Calculated properties

Within BEEF-vdW, ZnAu2F8 (C2/m) is found to have a calculated minimum direct band gap of 1.556 eV.
Within SevenNet-0 (machine-learned potential), BaRh$_{2}$GaAs (I4mm) is found to have a G$_{Hill}$ of 18.40 GPa, a Young's modulus (Voigt–Reuss–Hill average) of 49.45 GPa, an elastic modulus C$_{11}$ of 98.63 GPa, an elastic modulus C$_{12}$ of 49.90 GPa, an elastic modulus C$_{13}$ of 46.77 GPa and an elastic modulus C$_{33}$ of 46.76 GPa.
CsKSe (P4/nmm) was studied in PET-OMAD-S+D3(BJ) (machine-learned potential), where its E$_{form}$ equals -1.17 eV/atom.
Within GGA-PBEsol, LiYPdSn (F-43m) is found to have a calculated minimum direct band gap of 0.966 eV.
Within r²SCAN, ε-Au$_{3}$In (-3% uniaxial strain along [001]) (remark: doubtful: the k-mesh, or the interpolation on it, may be too coarse) is found to have a strain energy E$_{s}$ of 3.408 meV per atom and a uniaxial stress (tension positive) of -1.469 GPa.
Within BLYP, SrRh2Ge2 (I4/mmm) is found to have an electronic density of states near the Fermi level (within about 0.2 eV) of 0.322 states/eV per atom.
Within HSE, PtAlGe (F-43m) (on the lattice of PtAlSn) is found to have a calculated band gap of 0.00 eV.
CaSrAu4 (C2/m) was studied in r²SCAN, where its electronic density of states near the Fermi level (within about 0.4 eV) equals 0.321 states/eV per atom and its largest normal-mode wavenumber at the simulation cell's Brillouin-zone center equals 176.9 cm^-1.